First-principles data

When CsYHgF<sub>6</sub> [Imma] is calculated with r2SCAN meta-GGA, the V/N is 21.6 A^3/atom.
When NaMg2TiF8 [Cmmm] is calculated with r2SCAN+U, the V/N is 11.9 A^3/atom.